Calculated properties

- TiNbO4, (100) film, about 10 Å thick ({110} on the underlying tetragonal axes): AM05 E_vac − EF 4.79 eV
- La2Co3 in No. 64, (110)-oriented surface, 4.3 Å thick film: PBEsol E_vac − EF 2.26 eV
- CoSi2 in No. 164, (11-20)-oriented surface, 4.2 Å thick film: PBE E_vac − EF 4.63 eV; vs experiment: CoSi2 (Fm-3m): work function 4.55 eV (polycrystal)
- GeSi3C3Sn in No. 8, (010)-oriented surface, 3.4 Å thick film: PBEsol E_vac − EF 4.83 eV